Calculated properties

Task: estimate the r²SCAN+rVV10 result for a neutral B atom on Ga's site in N-adatom 2×2 surface of GaN(0001), covered with H (1.05 nm² surface cell).
Answer: mean length of the B atom's bonds to the host (in the top atomic layer (a covered site)) 1.63 Å, mean B–host bond distance with B in the 3rd atomic layer 1.65 angstrom and mean length of the B atom's bonds to the host (in the fifth atomic layer) 1.66 Å

Task: estimate the r²SCAN+rVV10 result for a neutral B atom on Ge's site in Cl-terminated Ge(001)-(2×1) (1.28 nm² surface cell).
Answer: average B–host bond length for B in the sixth atomic layer 2.15 angstrom, mean length of the B atom's bonds to the host (in the ninth atomic layer) 2.14 Å and mean length of the B atom's bonds to the host (in the top atomic layer, without that site's Cl) 2.08 Å